Simulation summary

## Mo(CH2CHCH2)Cp(CO)2 adsorbed on Mo(111)
rev-vdW-DF2 results
remark: some starts fell apart, so it may be short-lived
zero-point energy change on adsorption: -0.2 eV
net Bader charge on the adsorbate: -2.74 e
work function change on adsorption (one adsorbate per 1.55 nm²): -0.50 eV
highest harmonic wavenumber of the adsorbate: 3161 cm-1

## SiF3CH3 adsorbed on Ni/Si-terminated NiSi(111)
rev-vdW-DF2 results
zero-point energy change on adsorption: 0.01 eV
net Bader charge on the adsorbate: -0.06 e
work function change on adsorption (one adsorbate per 1.16 nm²): -0.16 eV
highest harmonic wavenumber of the adsorbate: 3038 cm-1

## Ru(10-15) with adsorbed CH4
rev-vdW-DF2 results
zero-point energy change on adsorption: 0.01 eV
net Bader charge on the adsorbate: 0.02 e
work function change on adsorption (one adsorbate per 1.35 nm²): -0.34 eV
highest harmonic wavenumber of the adsorbate: 3070 cm-1

## SiF3I on the Mo/Si-terminated (110) surface of tetragonal MoSi2
rev-vdW-DF2 results
zero-point energy change on adsorption: 0.01 eV
net Bader charge on the adsorbate: -0.04 e
work function change on adsorption (one adsorbate per 1.25 nm²): -0.13 eV
highest harmonic wavenumber of the adsorbate: 939 cm-1

## atomic I adsorbed on Si-terminated CoSi2(111)
rev-vdW-DF2 results
zero-point energy change on adsorption: 0.01 eV
net Bader charge on the adsorbate: -0.25 e
work function change on adsorption (one adsorbate per 1.12 nm²): -0.14 eV
highest harmonic wavenumber of the adsorbate: 111 cm-1

## IrCp(CO)2 adsorbed on Ir(211)
rev-vdW-DF2 results
remark: a pose with a barely broken bond is lower; some starts fell apart, so it may be short-lived
zero-point energy change on adsorption: -0.06 eV
net Bader charge on the adsorbate: -0.27 e
work function change on adsorption (one adsorbate per 1.82 nm²): -0.17 eV
highest harmonic wavenumber of the adsorbate: 3091 cm-1

## SiH3I adsorbed on the silicon-terminated (021) face of the C49 polymorph of TiSi2 (a axis shortest, b axis longest)
rev-vdW-DF2 results
remark: some starts fell apart, so it may be short-lived
zero-point energy change on adsorption: 0.01 eV
net Bader charge on the adsorbate: -0.16 e
work function change on adsorption (one adsorbate per 1.36 nm²): 0.01 eV
highest harmonic wavenumber of the adsorbate: 2149 cm-1